Computed values

At the DFT (PBEsol) level, the solute W on the (111) surface of Ir (Fm-3m) (W substituting for a surface-layer Ir atom at the foot of the close-packed B-type step (triangular microfacet) on unreconstructed vicinal (332), terrace width 12.5 Å, one W per 8.1 Å of step) (remark: converged only to about 0.04 eV) shows a change in the work function from the clean surface's of -0.03 eV.
At the DFT (PBEsol) level, the solute Ag on the (111) surface of Al (Fm-3m) (Ag substituting for a surface-layer Al atom at the foot of the close-packed B-type step (triangular microfacet) on unreconstructed vicinal (332), terrace width 13.1 Å, one Ag per 8.5 Å of step) (remark: converged only to about 0.04 eV) shows a change in the work function from the clean surface's of -0.02 eV.
At the DFT (PBEsol) level, the solute W on the (111) surface of Rh (Fm-3m) (W adatom attached to the close-packed B-type step (triangular microfacet) of unreconstructed vicinal (332), terrace width 12.3 Å, one W per 8.0 Å of step) (remark: converged only to about 0.04 eV) shows a change in the work function from the clean surface's of -0.10 eV.